simple cubic Ge, (111) slab, film thickness 6.2 Å; r2SCAN meta-GGA (remark: doubtful: this method may have relaxed the cell to another structure than the given one); surface energy: 0.77 J/m2 [measured: Ge (Fd-3m): surface energy 1.06 J/m² ((111) face)]
Ag-Au compound AgAu2 (space group Immm), (010) slab, film thickness 6.1 Å; PBE+D3(BJ); work function: 4.74 eV
SnWO5 (space group Cm), In substituting for Sn (site 2 of 3), 1 in 6; r2SCAN meta-GGA; lattice constant a: 12.48 Å; lattice constant b: 7.157 Å; lattice constant c: 7.220 Å; mean distance from the doped site to its 5 nearest neighbours: 2.161 Å; change in volume per atom: 0.266 %
Ta2W2CN3 (space group P3m1); GGA-PBE; density of states within about 0.2 eV of the Fermi level: 0.249 states/eV per atom
TaVNbWO8 (space group Imm2); GGA-PBEsol; formation energy: -2.45 eV/atom
PtS2 (platinum sulfide) (space group P-3m1), two-dimensional structure, thickness 1 layer; PET-OMAD-S+D3(BJ) (machine-learned potential); cleavage energy: 0.91 J/m2
Sr-Bi compound SrBi3 (space group Pm-3m), (111) slab, film thickness 11.5 Å; GGA-PBEsol; work function: 3.74 eV
fluorite-type CoSi2, (111) slab, film thickness 9.2 Å; DFT-LDA; work function: 5.36 eV [measured: CoSi2 (Fm-3m): work function 4.4 eV (approximate mid-value of reported values)]
ZrSnHf2Si2O12 (space group C2); GGA-PBEsol; formation energy: -2.73 eV/atom
CdI2-type MgBr2 (space group P-3m1), Se substituting for Br, under -0.5% of biaxial strain in the (0001) plane, 1 in 18; PBE+D3(BJ); lattice constant a: 3.795 Å; lattice constant c: 6.222 Å; mean distance from the doped site to its 3 nearest neighbours: 2.607 Å; change in volume per atom: -1.025 %
TaNbC (space group P3m1), (11-20) surface, 7.8 Å film; PET-MAD-S 1.6 (machine-learned potential); surface energy: 3.56 J/m2
AsPV2O8 (space group Amm2); GGA-PBE; magnetic moment: 0.33 μB/atom